{"formula": "RuNaF6", "sg": "R-3", "xc": "DFT-r2SCAN", "cell volume per atom [Å³ per atom]": 14.6}
{"formula": "Al7CdBa2", "sg": "P-4m2", "xc": "DFT-r2SCAN", "cell volume per atom [Å³ per atom]": 24.1}
{"formula": "Er2DySmN4", "sg": "P2/m", "xc": "DFT-r2SCAN", "cell volume per atom [Å³ per atom]": 14.7}
{"formula": "RhLa4", "sg": "I4_1/amd", "xc": "DFT-r2SCAN", "cell volume per atom [Å³ per atom]": 35.0}